compound	symmetry	system	theory	remark	valence band maximum below the vacuum level [eV]
ordered In0.5Ga0.5Te	P63mc, #186	nanosheet, 2L	HSE03	doubtful	5.16